First-principles data

* low-density a-InGaZnO4 (ρ = 5.24 g/cm³), O atom (bonded to 2 In, 1 Ga and 1 Zn at 2.03 to 2.29 Å), pristine, quenched model 5: r2SCAN with semicore states (remark: such values missed their lab check; a learned potential made the glass) C_Q (e²qQ/h) of ¹⁷O -1.85 MHz